Simulation summary

CH2C(ads) → CH2(ads) + C(ads) on Ni(111) by harmonic transition-state theory on rev-vdW-DF2 (remark: this method missed its lab check on barriers) → log10 of the forward rate constant in s⁻¹ (200 °C) -3.3, log10 of the forward rate constant in s⁻¹ (300 °C) -0.4, log10 of the forward rate constant in s⁻¹ (400 °C) 1.6, log10 of the backward rate constant in s⁻¹ (300 °C, per site at unit coverages) 5.8
MoHCp2 adsorbed on Si-terminated hexagonal MoSi2(10-11) by rev-vdW-DF2 (remark: the surface itself rearranges) → net Bader charge on the adsorbate -1.06 e, work function change on adsorption (one adsorbate per 1.78 nm²) -1.08 eV, highest harmonic wavenumber of the adsorbate 3149 cm-1
reaction Ir(acac)(CO)2* + H* → Ir(CO)2* + Hacac* on Ir(111), Hacac: acetylacetone (enol), acac: acetylacetonate by RPBE//rev-vdW-DF2 (remark: this method puts whole depositions too far uphill) → reaction energy (each species adsorbed separately) 0.63 eV
elemental silicon, bismuth-nitrogen pair (Bi_Si–N_Si), in the q = 0 charge state by r2SCAN meta-GGA (remark: such values missed their lab check; one k-point can split like atoms by about 0.3 eV; the frozen core may make Si's shifts 10 to 20% too large) → initial-state Si 2p binding-energy shift from the perfect crystal (mean over 3 atoms 2.4 Å from the defect's centre) 0.88 eV, initial-state Si 2p binding-energy shift from the perfect crystal (mean over 3 atoms 3.5 Å from the defect's centre) -0.04 eV, initial-state Si 2p binding-energy shift from the perfect crystal (mean over 6 atoms 3.7 Å from the defect's centre) 0.17 eV, initial-state Si 2p binding-energy shift from the perfect crystal (mean over 3 atoms 4.4 Å from the defect's centre) -0.12 eV
an O vacancy in amorphous In-Ga-Zn oxide (In:Ga:Zn = 1:2:1), 171-atom sample no. 8 by DD-PBE0 (remark: a learned potential made the glass; not checked against measurements; corrected for the glass's own relaxation) → transition level below conduction band (+2/0, between each charge's most stable site) 0.52 eV
the reaction WOF4* + H* → WOF3* + HF* on Si-terminated tetragonal WSi2(112) by rev-vdW-DF2 (remark: this method puts whole depositions too far uphill) → reaction energy (each species adsorbed separately) -0.32 eV
cobalt disilicide in Fm-3m, silicon vacancy hopping, diffusion of the material's own atoms by r2SCAN meta-GGA → relaxation volume (in the lowest state) -5.1 Å³, relaxation volume (at the transition state) -3.1 Å³
polar orthorhombic (Pca21) ZrO2 with Sr on 3.12% of the cation sites and compensating vacancies on 1.56% of the O sites, stress-free cell, one SQS of composition Zr31SrO63, uniform +P to -P reversal, polar ↔ spacer layers by r2SCAN+rVV10 → volume per cation site (at the transition state) 34.26 Å³, calculated band gap (at the transition state) 4.16 eV
wurtzite AlN co-doped with Mg (8.33% of cation sites) and Zr (8.33% of cation sites), cell and ions relaxed to zero stress, single Al40Mg4Zr4N48 SQS cell by DFT (PBEsol) (remark: the same calculation in r2SCAN+rVV10 missed its lab check) → electromechanical coupling kt² 12.1 %
the gas-phase reaction HfI4 + Si(OH)2(OSiH3)2 → Hf(OSi(OH)(OSiH3)2)I3 + HI, second reactant: a molecular model of a geminal silanol; surface modeled: silica by transition-state theory with Eckart tunneling on r2SCAN-D4//ωB97X-D3(BJ) (remark: not checked against measurements; another of the model's groups binds in the highest saddle, which may lie too low; overstated, as the saddle lies below the reactants) → log10 of the rate constant in cm³ molecule⁻¹ s⁻¹ (100 °C, high-pressure limit) -15.7, log10 of the rate constant in cm³ molecule⁻¹ s⁻¹ (200 °C, high-pressure limit) -16.0, log10 of the rate constant in cm³ molecule⁻¹ s⁻¹ (300 °C, high-pressure limit) -16.2, log10 of the rate constant in cm³ molecule⁻¹ s⁻¹ (400 °C, high-pressure limit) -16.2
an extra Ge atom in amorphous SiO2, charge +1, Fermi level at mid-gap, mean over cells' lowest sites by HSE06 on r2SCAN geometries (remark: not checked against measurements; a learned potential made the glass) → solution energy (against a free Ge atom) -1.04 eV
indium gallium zinc oxide in P2/m, gallium interstitial, Ga and Zn ordered in rows, charge +2, spin 1/2, about Cs symmetry, nucleus: Ga with 4 O at 1.86 to 1.93 Å and 1 In at 2.47 Å, part of the defect, 2.47 Å from the atom with the most spin by PBEsol on HSE06 geometries (remark: this charge is never the stable one; the isotropic part lacks core polarization) → isotropic ⁶⁹Ga hyperfine coupling a 747 MHz, axial ⁶⁹Ga hyperfine coupling b (A∥ = a + 2b) 23.6 MHz
aqueous cleavage of the Si-O bond of Si(OH)2-O in the ring Si(OH)2O(SiH2O)4 (a cluster model of SiO2) by acid hydrolysis with H3O⁺, 3 additional explicit H₂O, etchant at 1 mol L⁻¹, associative reaction path by ωB97M-V/SMD//B3LYP-D4 (remark: this method missed its lab check; probably too high, as the hydronium must stay beside the bond) → Gibbs energy of the reactant complex relative to the separated reactants (25 °C) 28.3 kJ/mol, Gibbs energy of the first transition state relative to the separated reactants (Si-O forms, 25 °C) 76.4 kJ/mol, Gibbs energy of the first intermediate relative to the separated reactants (adduct, 25 °C) 76.0 kJ/mol, Gibbs energy of the second transition state relative to the separated reactants (H transfer, 25 °C) 86.2 kJ/mol, Gibbs energy of the second intermediate relative to the separated reactants (adduct, 25 °C) 83.0 kJ/mol, Gibbs energy of the third transition state relative to the separated reactants (Si-O breaks and 2 H transfers, 25 °C) 87.4 kJ/mol
the reaction CH3NCH* → CH3N* + CH* on Al-terminated θ-CuAl2(001) by harmonic transition-state theory on optB88-vdW//rev-vdW-DF2 (remark: the same calculation in rev-vdW-DF2 missed its lab check on barriers) → log10 of the forward rate constant in s⁻¹ (200 °C) 2.9, log10 of the forward rate constant in s⁻¹ (300 °C) 4.7, log10 of the forward rate constant in s⁻¹ (400 °C) 6.0, log10 of the backward rate constant in s⁻¹ (300 °C, per site at unit coverages) -6.7
bare W(110), dichlorobis(cyclopentadienyl)hafnium adsorbed on a full inhibitor layer of acetylacetone (enol) (bound by Hacac → C5H7O2* + ½ H2; 2.7 per nm²), 1.48 nm² cell, gas at 10 Pa by transition-state theory on optB88-vdW//r2SCAN+rVV10 (remark: not checked against measurements; with estimated vibrations) → log10 of the equilibrium fractional coverage by the intact molecule, ignoring reactions (250 °C) -8.3
free-standing (111) slab of monoclinic (P21/c) Hf0.5Zr0.5O2 with 5 cation layers, Hf and Zr planes interleaved one by one, +1.5% applied biaxial strain, both faces bare by r2SCAN+rVV10 (remark: not checked against measurements; the k-mesh can miss a band edge) → electron affinity (from the bulk band edge, mean of both faces) 2.97 eV
gaseous IrO(OH), name: hydroxooxoiridium by binary-encounter-Bethe (BEB) theory on Hartree-Fock orbitals with an ωB97M-V threshold (remark: not checked against measurements; Hartree-Fock's electronic state may differ from DFT's) → total electron-impact ionization cross section at 70 eV 7.79 Å², total electron-impact ionization cross section at 100 eV 7.90 Å², total electron-impact ionization cross section at 200 eV 6.72 Å², total electron-impact ionization cross section at 500 eV 4.19 Å², total electron-impact ionization cross section at 1000 eV 2.60 Å²
H3PO4-induced aluminum–oxygen bond cleavage in [Al(OH)3–OSi(OH)3]⁻ (a molecular model of aluminum silicate) in aqueous medium, extra explicit waters: 3, etchant: 1 M, path: new group binds to the metal first by r2SCAN-D4/SMD//B3LYP-D4 (remark: this method missed its lab check; the metal has fewer neighbors than in many solids, so may react far more easily than its film; the metal may hold too few waters; ωB97M-V's barriers on metals are below measured ones; forms with a further bridge, which can be much lower, were left out) → Gibbs energy barrier at 25 °C (largest rise from the reactants or any minimum reached first) 44.0 kJ/mol, log10 of the Eyring rate per bond in s⁻¹ (25 °C, 1 mol/L of etchant) 5.1
aqueous cleavage of the Si-N bond of Si(NH2)3-NH2 (a cluster model of silicon nitride) by acetic acid, 3 additional explicit waters, etchant concentration 1 mol/L, associative mechanism, alternative to the lowest-energy path located by ωB97M-V/SMD//B3LYP-D4 (remark: this method missed its lab check; ωB97M-V's Si-N barriers are far below those from measured etch rates) → Gibbs energy barrier at 25 °C (largest rise from the reactants or any minimum reached first) 26.0 kJ/mol
BO* → B* + O* on Rh(211) by r2SCAN+rVV10//rev-vdW-DF2 (remark: the same calculation in rev-vdW-DF2 missed its lab check; the slab's lower magnetic state isn't used) → activation barrier from the adsorbed reactant 1.84 eV
the gas-phase reaction Sn(NMe2)2(OiPr)2 → Sn(NMe2)(OiPr)2 + NMe2 by ωB97M(2)//PBE0-D3(BJ) (remark: not checked against measurements) → bond dissociation enthalpy at 298 K 252.1 kJ/mol
interstitial O2 in a-InGaZnO with In:Ga:Zn = 2:1:2 by HSE06 (relaxed in HSE06) (remark: a learned potential made the glass; not checked against measurements, and a related check on crystals missed) → standard deviation over sites beside voids of the transition level (0/-2) 0.21 eV, standard deviation over sites beside voids of the transition level (0/-1) 0.20 eV, standard deviation over sites beside voids of the transition level (-1/-2) 0.24 eV
bare molybdenum(110), reaction [C2H5O]* + Mo(cht)(CO)3 → [C2H5O]Mo(cht)(CO)2* + CO (Mo(cht)(CO)3 = tricarbonyl(cycloheptatriene)molybdenum) at a full inhibitor layer of ethanol (bound by EtOH → C2H5O* + ½ H2; 5.9 per nm²), lateral cell area 1.54 nm², under 10 Pa of gas by transition-state theory on rev-vdW-DF2//r2SCAN+rVV10 (remark: not checked against measurements; from a constrained structure, not a true saddle; the constraint may raise the top; with estimated vibrations) → log10 of the rate constant of the reaction from the adsorbed state in s⁻¹ (250 °C) -13.7
wurtzite AlN with La on 33.3% of the cation sites, stress-free, one quasi-random Al32La16N48 cell by HSE06 hybrid DFT (remark: the same calculation in r2SCAN+rVV10 missed its lab check) → optical permittivity perpendicular to c 5.59, optical permittivity along c 5.59